{"compound": "monoclinic Al2Ti2O7", "space_group": "C2/m", "method": "r2SCAN", "mean distance between the titanium site and the 7 closest atoms [Å]": 2.246}